We ran HSE on an interstitial zinc atom in zinc-blende silicon carbide (net charge +2 e) and found that its d(Zn–C) for the 4 closest C atoms is 1.94 Å, its stretching force constant between zinc and each of its 4 nearest carbon atoms is 11.4 eV/Å², its d(Zn–Si) for the 6 closest Si atoms is 2.34 Å and its stretching force constant between zinc and each of its 6 nearest silicon atoms is 8.2 eV/Å².